Simulation summary

| Compound | Symmetry | System | Method | Result |
|---|---|---|---|---|
| ScIn2SiO2 | C2/c | at 1 GPa | SOGGA11 | DOS within ~0.4 eV of E<sub>F</sub> 0.288 states/eV per atom |
| ordered Ta<sub>0.5</sub>Nb<sub>0.5</sub>Mo<sub>6</sub> | R-3 | (0001) biaxial strain, ε = +0.75% | PBEsol | DOS within ~0.4 eV of E<sub>F</sub> 0.562 states/eV per atom; strain-induced change in total energy 2.301 meV per atom; average in-plane stress (σ<sub>xx</sub> + σ<sub>yy</sub>)/2 (tensile > 0) 3.053 GPa |
| Pt7Ge3Si | P-6m2 | - | r²SCAN+D3(BJ)-ATM | DOS within ~0.4 eV of E<sub>F</sub> 0.328 states/eV per atom |
| PbCl<sub>2</sub>F<sub>3</sub>I | Cmce | at 0.5 gigapascals | rVV10 | DOS within ~0.4 eV of E<sub>F</sub> 0.411 states/eV per atom |
| W<sub>5</sub>VN<sub>6</sub> | P3m1 | - | HISS+SOC | DOS within ~0.4 eV of E<sub>F</sub> 0.498 states/eV per atom |
| lanthanum diantimonide (LaSb<sub>2</sub>) | P4/nmm | - | PBEsol+SOC | DOS within ~0.4 eV of E<sub>F</sub> 0.702 states/eV per atom |
| Sn<sub>4</sub>Ta<sub>4</sub>TeSe<sub>3</sub> | I4mm | (001) in-plane biaxial strain of +2%, no out-of-plane cell relaxation | r²SCAN+SOC | DOS within ~0.4 eV of E<sub>F</sub> 0.388 states/eV per atom |
| HfZnMn | I4mm | - | TM | DOS within ~0.4 eV of E<sub>F</sub> 0.748 states/eV per atom; largest atomic spin magnetic moment 2.694 μB |